Simulation summary

compound & space group & case & functional & remark & result \\
\hline
RbK2Bi & P-6m2 & - & DFT-PBEsol & - & B0 11 GPa \\
Ni₇As₂Te(100) surface & #139 & film 7.6 angstroms in thickness & r2SCAN+rVV10 & doubtful: it includes the strain energy of another functional's geometry & surface energy per unit area 1.10 J/m² \\
In₃GaSe₃S & - & Zn replacing Ga in a sheet, substituted fraction x = 1/4 & DFT-PBEsol & doubtful & conduction band minimum below the vacuum level 5.56 eV \\
AgCuF6 & R-3 & Cd substituting for Cu, 1 in 4 & DFT-HSE06 & - & computed widest gap in the density of states around EF 1.010 eV; computed occupied-unoccupied gap 0.000 eV; net magnetic moment of the simulation cell (spin only) 1 μB; largest atomic spin magnetic moment 1.238 μB \\
Al2NP & P3m1 & Sn substituting for P (site 2 of 2), 1 in 8 & MACE-MPA-0 (machine-learned potential) & - & substitutional energy 2.68 eV \\
In₃Sn₃Se₈ & #166 & - & DFT-r2SCAN & - & electronic DOS in a window of about ±0.4 eV centered on the Fermi energy 0.377 states/eV per atom \\
SrCu & C2/m & - & PET-MAD-S 1.6 (machine-learned potential) & - & cell volume per atom 31.3 Å^3/atom \\
Ba₃UAgS₆ & #167 & Pa replacing U, substituted fraction x = 1/4 & DFT-HSE06 & - & substitutional energy -0.31 eV \\